DFT results

When an O atom (bonded to 1 In and 3 Zn; 3.72 Å from the defect) at interstitial H (charge -1; as a hydroxyl; nearest metals Ga at 2.3 Å, Zn at 2.5 Å, Zn at 2.5 Å, Zn at 2.5 Å and Ga at 2.6 Å) in amorphous In-Ga-Zn oxide (In:Ga:Zn = 4:2:3) is calculated with r²SCAN (remark: not checked against measurements; a learned potential made the glass; it may ionize in a larger cell; metals trap two of the electrons, and in HSE06 such forms are almost never as stable as charge +1; without the cell's charged background, about 0.2 eV higher per unit of positive charge; with the core hole its sign may differ), the O 1s binding energy shift without final-state effects, relative to the O average in the defect-free film is -0.05 eV and the ΔE_B(O 1s, initial state) with respect to the same site in the defect-free cell is -0.11 eV.
We ran r²SCAN on an O atom (bonded to 2 In and 2 Zn; 2.84 Å from the defect) at interstitial H (charge -1; as H on metal; nearest metals In at 1.8 Å, In at 2.0 Å, Zn at 3.0 Å, Zn at 3.0 Å and Zn at 3.2 Å) in amorphous In-Ga-Zn-O (In:Ga:Zn = 1:1:4) (remark: not checked against measurements; a learned potential made the glass; usually not the lowest form at this charge; includes a lasting rearrangement of the glass; without the cell's charged background, about 0.2 eV higher per unit of positive charge; with the core hole its sign may differ) and found that its O 1s binding energy shift without final-state effects, relative to the O average in the defect-free film is -0.47 eV and its ΔE_B(O 1s, initial state) with respect to the same site in the defect-free cell is -0.20 eV.